Simulation summary

formula	symmetry	method	result	expt.
KTaO3	Pm-3m	vdW-DF	shear modulus (Hill average) 123.2 GPa; Young's modulus (Hill average) 299.8 GPa; Poisson's ratio (Hill average) 0.216; longitudinal speed of sound in a polycrystal 7.127 km/s; transverse speed of sound in a polycrystal 4.288 km/s; elastic Debye temperature 596.2 K	shear modulus = 124 GPa, Young's modulus = 316 GPa, Poisson's ratio = 0.27, Debye temperature = 594 K (cubic perovskite, from elastic constants)
Cs2PbGeI6	Fm-3m	PET-OMat-S+D3(BJ) (machine-learned potential)	shear modulus (Hill average) 9.72 GPa; Young's modulus (Hill average) 25.05 GPa; elastic constant C11 45.46 GPa; elastic constant C12 6.90 GPa; elastic constant C44 5.91 GPa; Poisson's ratio (Hill average) 0.289	-